Calculated properties

formula  space group  case  theory  result  experimental value
Ho3Ru7B2  R-3m  -  DFT (PBE)  bulk modulus B_0 188 GPa  -
Co9LaSi4  No. 140  -  r2SCAN meta-GGA  formation energy per atom -0.4 eV/atom  -
lutetium orthoborate  No. 8  -  HSE06 hybrid DFT  computed min. direct gap 7.16 eV  -
CeCuGe  No. 194  -  r2SCAN meta-GGA  mass density 7.22 g/cm³; signed distance to the hull of all other phases (positive above) -66 meV atom⁻¹; cohesion energy 4.61 eV/atom; electronic density of states at the Fermi level N(E_F) 0.29 per eV per atom  -
NaCdAs  P4/nmm  -  DFT (PBE)  formation energy per atom -0.4 eV/atom  -
K5RbS3  No. 44  neutral vacancy on the K sublattice  r2SCAN+rVV10  change in net spin moment caused by a single vacancy 0.95 Bohr magnetons  -
dimagnesium titanate  No. 62  -  HSE06 hybrid DFT  computed min. direct gap 6.34 eV; mass density 3.41 g/cm³; signed distance to the hull of all other phases (positive above) 64 meV atom⁻¹  Mg2TiO4 (Fd-3m): density 3.53 g/cm³ (298 K)
TlCrSe2  R-3m  -  r2SCAN meta-GGA  V/N 24 Å3/atom  -
InGaSiS4  I222  -  r2SCAN meta-GGA  computed band gap 2.6 eV  -
PtSnTh  No. 186  -  r2SCAN meta-GGA  mass density 12.33 g/cm³; signed distance to the hull of all other phases (positive above) 100 meV atom⁻¹; cohesion energy 6.04 eV/atom; electronic density of states at the Fermi level N(E_F) 0.10 per eV per atom  -
Cl3Fe2  No. 8  -  r2SCAN+U+rVV10  magnetic moment per atom 0.0 μ_B/atom  -
K3Au3Sb2  R-3m  -  r2SCAN+rVV10  mass density 6.71 g/cm³; signed distance to the hull of all other phases (positive above) -31 meV atom⁻¹; cohesion energy 2.98 eV/atom  -